cubic BeZn$_{3}$Te$_{4}$ [P-43m, #215], under biaxial strain of +1.5% in the (111) plane, other dimensions fixed by PBEsol+D3(BJ) => calculated band gap E$_{g}$ 1.68 eV
cubic ZrNbF$_{6}$ [Fm-3m, #225] by PBEsol (remark: doubtful: a missing or small moment may come from starting with too little spin, or none) => calculated band gap E$_{g}$ 0.00 eV